When an isolated system of one neutral helium atom and one neutral copper atom (lowest-energy state found, ratio of the interatomic potential to the unscreened nuclear repulsion) is calculated with scalar-relativistic r2SCAN (remark: not checked against measurements), the screening function at r = 1.2 Å is 0.00431, the screening function at r = 1.3 Å is 0.00290, the screening function at r = 1.4 Å is 0.00203, the screening function at r = 1.5 Å is 0.00150, the screening function at r = 1.6 Å is 0.00116 and the screening function at r = 1.8 Å is 0.000791.

When a Cl atom (in BCl2H5HfN3; bonded to B; one of 2 alike) of the adsorbed product of the step Hf-N-H* + BCl3 → Hf-N-BCl2* + HCl (earlier: HfCl4 binds at N-H and loses Cl as HCl, then NH3 replaces the grafted group's Cl with NH2, releasing HCl (three times)) on β-Si3N4(0001) termination carrying 6.0 NH2 + 6.0 NH per nm² (adsorbed at an areal density of 0.67/nm²) is calculated with PBEsol ΔSCF on r2SCAN+rVV10 geometries (remark: its lab check passed, but had no case like this; the product may have lower forms), the Cl 2p3/2 core ionization energy (relative to the vacuum level of the surface with no adsorbate, calibrated using one experimental peak) is 202.26 eV.

We ran HSE06 band edges on the r2SCAN+rVV10 line-up on a short-circuited metal-insulator-metal stack (metal: Mo(110), insulator: wurtzite GaN(0001)) (thickness 8 cation planes, bcc-Mo strained in plane to the ferroelectric, atomically sharp interfaces, monodomain) (remark: this method missed its lab check; a band edge is near the Fermi level in r2SCAN+rVV10, so carriers may spill into the film; in GaN, electron barriers came out too high and hole barriers too low) and found that its φ_Bn at the interface where P points from the electrode into the film is 0.58 eV, its conduction-band offset from the electrode Fermi level (P toward the interface) is 1.74 eV, its Φ_p (P pointing away from the interface) is 2.66 eV and its Schottky barrier for holes Φ_Bp (P toward the contact) is 1.50 eV.

We ran r2SCAN-D4//ωB97X-D3(BJ) on the dissociation of IrS3 into IrS2 and S in the gas phase (remark: not checked against measurements) and found that its bond strength (BDE, 0 K) is 4.21 eV.

When the removal of one surface atom as AlF3(g) on HF/fluorinated α-Al2O3(0001), θ(HF) = 2.9 nm⁻², bridging F before adsorption 15.3 nm⁻² (1.37 nm² surface cell) is calculated with RPBE//r2SCAN+rVV10 (remark: not checked against measurements; a rebuilt layer, which a real surface needn't reach; an upper bound), the minimum removal energy over the sites sampled, any ligands coming from the surface is 1.94 eV.

When an O vacancy near the interface of Hf0.5Zr0.5O2/SiO2 on Si(001) (0.1 Å into the amorphous Hf0.5Zr0.5O2 from interface 3, the second interface of SiO2 with Hf0.5Zr0.5O2, at a site bonded to 1 Si + 1 Zr) is calculated with DFT-HSE06 (remark: one site in one model; shallow levels aren't counted), the stable charge state throughout the Si band gap is 0.00 e.

We ran DFT-r2SCAN on an O atom (bonded to 3 In; 3.08 Å from the defect) at an O vacancy holding one H (charge +1; as H on metal; the missing O was bonded to 1 In and 2 Ga; nearest metals Ga at 2.1 Å, Ga at 2.5 Å, In at 3.1 Å, Ga at 3.2 Å and Ga at 3.6 Å) in amorphous indium-gallium oxide (2:1 In:Ga) (remark: such values missed their lab check; a learned potential made the glass) and found that its oxygen-17 quadrupolar coupling C_Q is -2.29 MHz and its electric-field-gradient (EFG) asymmetry η is 0.82.

We ran ωB97M-V//r2SCAN+rVV10 on the reaction Mg* + 2 Cl* + 2 PEt3(g) → Mg vacancy + MgCl2(PEt3)2(g) at a top Mg atom (originally bonded to 5 Cl) on MgCl2 surface with (10-14) orientation (1.56 nm² surface cell) (remark: not checked against measurements) and found that its overall reaction energy, normalized per atom removed is 1.12 eV.

When a Cl atom (in Cl3Si; bonded to Si; one of 3 alike) of reacted SiCl4 (split into Cl3Si (on Ge) and Cl (on Ge)) on Ge(100)-p(2×2) (clean, buckled dimers) (adsorbed at an areal density of 0.78/nm²) is calculated with PBEsol ΔSCF on r2SCAN+rVV10 geometries (remark: its lab check passed, but had no case like this; other products may be lower), the Cl 2p3/2 core ionization energy (relative to the vacuum level of the surface with no adsorbate, calibrated using one experimental peak) is 204.46 eV.

We ran RPBE on rescaled rev-vdW-DF2 geometries on the Al-terminated Al3Ti(110) surface with one Al atom at 5.4 Å depth replaced by Sb (remark: the same calculation in rev-vdW-DF2 missed its lab check on pure metals) and found that its substitution energy E_sub with SbH3 gas minus 3/2 H2 as the Sb reservoir and solid Al as the Al reservoir is -0.62 eV.

We ran vdW-DF2 on In(CH3)3 adsorbate on the bare Al(111) surface (adsorbed as the whole molecule, 0.91 per square nanometre) (remark: the same calculation in r2SCAN+rVV10 missed its lab check; at best metastable, as a reacted form is lower in r2SCAN+rVV10) and found that its adsorption energy E_ads (negative = exothermic) is -0.57 eV.

When the gas-phase dissociation Zn(CH2Ph)Cl⁻ → ZnCl⁻ + CH2Ph is calculated with ωB97M-V//ωB97X-D3(BJ) (remark: not checked against measurements), the 0 K dissociation energy is 1.01 eV.

When F on O's site next to F on O's site in alpha-quartz SiO2 (P3221) (charge -1, spin 1/2, about C1 symmetry, nucleus: O with 2 Si at 1.59 to 1.68 Å, 3.71 Å from the atom with the most spin) is calculated with r2SCAN on HSE06 geometries (remark: this charge is never the stable one), the eQV_zz/h at the ¹⁷O nucleus is -4.50 MHz and the net spin within the atom's Voronoi cell is 0.058 electrons.

When the Σ51 (551)[1-10] symmetric tilt grain boundary in diamond-cubic C is calculated with DFT-r2SCAN, the largest cavity radius, center to nearest nucleus is 1.81 Å.

We ran ωB97X-D3(BJ) on the reactant complex of the gas-phase protolysis Ni(tmeda)Cl2 + CH3OH → Ni(tmeda)(CH3O)Cl + HCl (triplet; tmeda: tetramethylethylenediamine) and found that its scissile Ni–Cl bond distance is 2.30 Å, its Mayer bond order of the Ni–Cl bond broken in the reaction is 0.70, its scissile H–O bond distance is 0.97 Å, its Mayer bond order of the H–O bond broken in the reaction is 0.91, its Ni-O bond distance (bond that forms during the reaction) is 2.23 Å and its Ni-O MBO (bond formed on reaction) is 0.27.

When F at the O position (FO) in paratellurite (tellurium dioxide) is calculated with DFT-HSE06 (remark: this method missed its lab check), the maximum stable charge state is 1 e and the lowest stable charge state q is -1 e.

We ran RPBE//rev-vdW-DF2 on the dissociation of adsorbed MoO(OH)Cl2 into adsorbed MoOCl2 and OH on Si-terminated hexagonal MoSi2(10-11) (remark: this method puts whole depositions too far uphill) and found that its ΔE_rxn (species adsorbed separately) is -0.84 eV.

We ran ωB97X-D3(BJ) on the metathesis reaction Al(CH3)2Cl + AlH3 → AlH(CH3)2 + AlH2Cl in the gas phase and found that its 298 K reaction entropy at 1 bar is 13.7 J/(mol K) and its zero-point energy correction to the reaction enthalpy is 1.5 kJ mol⁻¹.

When a shorted capacitor of tetragonal (P4mm) BaTiO3 (001) between SrO-ended SrVO3(001) electrodes (17 cation planes thick, ending in TiO2, cubic perovskite SrVO3 strained to fit the film, abrupt single-domain model, planes counted from the interface that the polarization points away from) is calculated with r2SCAN+rVV10 (remark: not checked against measurements), the layer-resolved out-of-plane cation–anion polar shift (cation layer 7) is 0.11 Å, the layer-resolved out-of-plane cation–anion polar shift (cation layer 8) is 0.09 Å, the layer-resolved out-of-plane cation–anion polar shift (cation layer 9) is 0.11 Å, the layer-resolved out-of-plane cation–anion polar shift (cation layer 10) is 0.09 Å, the layer-resolved out-of-plane cation–anion polar shift (cation layer 11) is 0.11 Å and the layer-resolved out-of-plane cation–anion polar shift (cation layer 12) is 0.09 Å.

When a F interstitial defect (F_i) in monoclinic zirconium dioxide (overall spin moment 1 μB when the defect charge is 0, 0 μB when it is -1, metastable arrangement when it is 0) is calculated with DFT-r2SCAN (remark: such energies were too low in their lab check), the photon energy of vertical emission on electron capture at charge 0, if radiative is 2.10 eV.

When the interstitial-interstitial B–H complex in copper (#225) (separated by 3.72 Å, 1 host atom adjacent to both, 6 Cu around B, 6 Cu around H, 108-site supercell) is calculated with DFT-r2SCAN (remark: not checked against measurements; the lone B has another site of nearly the same energy), the E_bind (> 0 attractive, < 0 repulsive) is -0.014 eV.

We ran PBE0-D3(BJ)//ωB97X-D3(BJ) on the gas-phase ion-pair formation e⁻ + NbCl4(SMe) → NbCl3(SMe)⁺ + Cl⁻ + e⁻ (remark: not checked against measurements) and found that its reaction threshold energy from thermochemistry at 0 K is 6.88 eV.

We ran r2SCAN-D4//ωB97X-D3(BJ) on the gas-phase ion-pair formation e⁻ + ScFCl2 → ScCl2⁺ + F⁻ + e⁻ (remark: not checked against measurements) and found that its reaction threshold energy from thermochemistry at 0 K is 10.49 eV.

We ran r2SCAN ΔSCF on r2SCAN+rVV10 geometries on an O atom (bonded to C and Hf; one of 2 alike) of intact adsorbed Hf(OMe)4 on Mo(110), with half a layer of O in threefold hollows (2×1) (coverage 0.89 per nm²) (remark: not checked against measurements; the hole is probably overscreened in this small cell) and found that its core-level O 1s binding-energy shift (relative to O bonded to C and Hf in gaseous Hf(OMe)4, after adding the adsorbate-free surface's work function) is -0.45 eV and its final-state (screening) part of the O 1s shift (relative to O bonded to C and Hf in gaseous Hf(OMe)4, after adding the adsorbate-free surface's work function) is -1.54 eV.